wurtzite AlN [P63mc], interstitial Co, charge +1, 2 unpaired electrons by DFT-HSE06 → 4th to 6th shortest Co–Al interatomic distance 2.45 Å, bond-stretching force constant k between Co and its 4th through 6th closest Al atoms 3.7 eV/Å²